Computed values

Compound, Symmetry, System, Functional, Surface energy [J/m2]
Al₃Fe₇, No. 12, (510) face, r2SCAN meta-GGA, 2.06
Nb₂NiP, No. 11, "(001) face, spin-restricted", r2SCAN meta-GGA, 2.73
CaLa₂O₆Pt, No. 14, (103̄) face, r²SCAN+rVV10, 1.79
BeC₇Si₄V₂₀, No. 35, (010) face, r2SCAN meta-GGA, 3.08
Au₆Ca₂Ge₃, No. 189, (112̄1) face, r2SCAN meta-GGA, 0.77
La₅O₁₃Si₃, No. 176, (101̄1) face, r2SCAN meta-GGA, 0.81
Ir₇Ru, No. 225, (331) face, r2SCAN meta-GGA, 3.00
L12 NbZn₃, -, (310) face, DFT (PBEsol), 2.29
Ga₄La₃Ni₄, No. 217, (110) face, r2SCAN meta-GGA, 1.24
OZr₂, No. 164, (0001) face, r2SCAN meta-GGA, 1.30
Ni4Pt5, I4/mmm, (100) surface, r2SCAN meta-GGA, 2.03
Fe₃Pd₁₃, No. 38, (001) face, r2SCAN meta-GGA, 1.76